Computed values

Formula	Space group	Case	Method	Remark	Surface energy [J/m^2]
tetragonal TiIr8(110) surface	I4/mmm	thickness t = 5.7 Å	DFT (PBEsol)	-	3.1
W7Ag	Cmmm	(010) surface, 11.1 Å film	vdW-DF3-opt1	doubtful: it includes the strain energy of another functional's geometry	3.1
cubic PtSbTe(001) surface	P2_13	thickness t = 6.5 Å	HSE06 hybrid DFT	doubtful: it includes the strain energy of another functional's geometry	0.5
tetragonal Sc5Rh4Sn(110) surface	P4/mmm	thickness t = 6.7 Å	r2SCAN meta-GGA	-	1.6